Simulation summary

Task: estimate the PET-OMat-S (machine-learned potential) result for Mg4 Pd1 Zn2 (R-3m, No. 166).
Answer: volume 19 Å³/atom

Task: estimate the r2SCAN+rVV10 result for a 2D sheet of Mn3 Rh1 Te8 (R-3m, No. 166) (2-layer).
Answer: net moment 0.7 μB/atom